compound & space group & case & method & density of electronic states g(E) within roughly 0.4 eV on either side of the Fermi level [states/eV per atom] \\
\hline
trigonal Co$_2$AlSi$_2$ & P$\bar{3}$m1, #164 & Co-site W, 1-in-12 replacement & r²SCAN+SOC & 0.382 \\